Au₄Sn₃ (I4/mmm) by r2SCAN+SOC → formation energy per atom 0.03 eV per atom